Calculated properties

## bimolecular gas-phase abstraction step Br + SiCl(CH3)3 → SiCl(CH2)(CH3)2 + HBr
ωB97X-D3(BJ) results
C–H bond distance (reacting bond, first reactant): 1.10 angstrom
first-reactant Mayer bond order for the C–H bond that undergoes reaction: 0.93
Hirshfeld charge q(C) at the first reactant's reaction site: -0.24 e

## transition state on the gas-phase abstraction pathway from Nb(CH3)3Cl2 + O to Nb(CH2)(CH3)2Cl2 + OH, S = 1 pathway
ωB97X-D3(BJ) results
r_C–H (breaking bond): 1.27 angstrom
bond order (Mayer) of the C–H bond undergoing cleavage: 0.56
O···H separation in the nascent bond: 1.27 angstrom
Mayer bond index for the forming O-H bond: 0.43

## activated complex of the bimolecular gas-phase abstraction in which Zn(C2H5)2 and NH2 react to form Zn(CH3CH)(C2H5) and NH3, along the doublet reaction coordinate
ωB97X-D3(BJ) results
r_C–H (breaking bond): 1.26 angstrom
bond order (Mayer) of the C–H bond undergoing cleavage: 0.58
N···H separation in the nascent bond: 1.36 angstrom
Mayer bond index for the forming N-H bond: 0.46

## transition state of the gas-phase abstraction Ru(CH2CHCH2)2(cod) + OH → Ru(cyclo[CH2CH2CHCHCH2CHCHCH])(CH2CHCH2)2 + H2O, doublet path; cod: 1,5-cyclooctadiene
ωB97X-D3(BJ) results
r_C–H (breaking bond): 1.14 angstrom
bond order (Mayer) of the C–H bond undergoing cleavage: 0.83
O···H separation in the nascent bond: 1.63 angstrom
Mayer bond index for the forming O-H bond: 0.17

## reactant complex of the gas-phase abstraction SiH(N(CH3)2)3 + Br → SiH(N(CH2)(CH3))(N(CH3)2)2 + HBr, calculated as a doublet
ωB97X-D3(BJ) results
interatomic distance R(C-H) for the bond cleaved during the reaction: 1.10 angstrom
Mayer bond index of the C-H bond that the reaction cleaves: 0.95
r(Br–H) for the bond made in the reaction: 3.03 angstrom
bond order (Mayer) of the Br–H bond formed on going from reactants to products: 0.00

## transition state of the gas-phase abstraction Cu(Me-amd) + OH → Cu(CH3NC(CH2)NCH3) + H2O, doublet path; Me-amd: N,N'-dimethylacetamidinate
ωB97X-D3(BJ) results
r_C–H (breaking bond): 1.54 angstrom
bond order (Mayer) of the C–H bond undergoing cleavage: 0.46
O···H separation in the nascent bond: 1.19 angstrom
Mayer bond index for the forming O-H bond: 0.52

## product complex of the gas-phase abstraction Ir(acac)(CO)2 + O → Ir(CH3C(O)CHC(CH2)O)(CO)2 + OH, triplet; acac: acetylacetonate
ωB97X-D3(BJ) results
interatomic distance R(C-H) for the bond cleaved during the reaction: 5.02 angstrom
Mayer bond index of the C-H bond that the reaction cleaves: 0.00
r(O–H) for the bond made in the reaction: 0.96 angstrom
bond order (Mayer) of the O–H bond formed on going from reactants to products: 0.98

## gas-phase abstraction Al(CH3CH(CH3)O)(CH3)2 + NH2 → Al(CH3CH(CH3)O)(CH2)(CH3) + NH3
ωB97X-D3(BJ) results
C–H bond distance (reacting bond, first reactant): 1.10 angstrom
first-reactant Mayer bond order for the C–H bond that undergoes reaction: 0.93
q_Hirshfeld(Al) in the first reactant: 0.61 e
Hirshfeld charge q(C) at the first reactant's reaction site: -0.31 e